First-principles data

[r2SCAN+D3(BJ)] GeSiN₂O in P2₁, no. 4: calculated Eg^dir = 4.205 eV
[RPBE] In₃PAsSb (100) surface in Imm2, no. 44, 11.1 Å slab: calculated Eg^dir = 0.492 eV
[HSE06@PBE] hexagonal Na3Sb in P63/mmc, (0001) surface, 9.5 Å film: calculated Eg^dir = 1.110 eV [measured: Na3Sb (hexagonal, Na3As type, P63/mmc): band gap = 1.1 eV (n-type)]
[GGA-PBE] NbTaO₅ (010) surface in Cm, no. 8, 5.8 Å slab: calculated Eg^dir = 2.578 eV